DFT results

## amorphous InGaZnO₄ with a low mass density of 5.53 g cm⁻³, Ga atom (bonded to 4 O; 3.43 Å from the defect) at interstitial H (charge -1; as H on metal; nearest metals Ga at 1.7 Å, Ga at 2.0 Å, Zn at 2.9 Å, Ga at 2.9 Å and Ga at 3.4 Å)
HSE06 on r²SCAN geometries results
remark: such values missed their lab check; a learned potential made the glass; usually not the lowest form at this charge; includes a lasting rearrangement of the glass
quadrupole coupling C_Q of ⁷¹Ga: 16.0 MHz